At the HSE06 level, tetragonal Sc₃MgGa₂ (P4/mmm, #123) (using the Sc₃ZnGa₂ cell parameters) shows a lowest optical-branch frequency at the BZ center (negative for an imaginary mode) of 115.4 cm^-1. At the r²SCAN level, monoclinic MgCu₂SnSe₃Te (Cm, #8) shows a lowest optical-branch frequency at the BZ center (negative for an imaginary mode) of 54.49 cm^-1. At the GGA-PBEsol level, YRuSi (P4/nmm) (on the lattice of YFeSi) shows a lowest optical-branch frequency at the BZ center (negative for an imaginary mode) of 148.3 cm^-1. At the r2SCAN+D3(BJ) level, monoclinic CdSbI (P2₁/m, #11) shows a lowest optical-branch frequency at the BZ center (negative for an imaginary mode) of 13.91 cm^-1.